First-principles data

formula & space group & case & method & remark & result & experimental value \\
\hline
HfWO5 & Pmm2 & N substituting for O (site 6 of 6), 10% N & PBEsol & doubtful & maximum spin magnetic moment on a single atom 0.591 Bohr magnetons & - \\
TiSiC2 & P63mc & - & PBE & doubtful: it includes the strain energy of another functional's geometry & ΔH$_f$ -0.14 eV/atom & - \\
L10 NiFe & P4/mmm & (101) surface, 16.5 Å film & PBE & - & vacuum work function 4.87 eV & - \\
Ti$_2$CN & P4/mmm, #123 & (110) face, 6.4 Å thin film & PBEsol & - & ⟨d$_{NN}$⟩ 2.075 Å; geometric slab thickness excluding atomic radii 4.374 Å; minimum nearest-neighbour distance 2.005 Å & - \\
Ni3Fe & Pmmn & - & PBEsol & - & density of states within about 0.2 eV of the Fermi energy 0.870 states/eV per atom; spin polarisation of the electronic states near the Fermi level -61.48 %; maximum spin magnetic moment on a single atom 2.711 Bohr magnetons & Ni3Fe (Pm-3m): ordered moment = 3 μB (for Fe, ordered alloy, approximate value, neutron scattering) \\
ordered PtGe$_{0.25}$Si$_{0.75}$ & Pm, #6 & point defect In$_{Si}$ (site 3 of 3), doped with 8.33% indium & PBE & - & density of states within about 0.4 eV of the Fermi energy 0.256 states/eV per atom & - \\
Pt$_2$NbSe$_6$ & P-3m1, #164 & - & rev-vdW-DF2 & - & lattice parameter a 3.678 Å & - \\
monoclinic hafnia & - & (010) face, 7.8 Å thin film & HSE03 & - & valence band maximum below the vacuum level 4.64 eV & - \\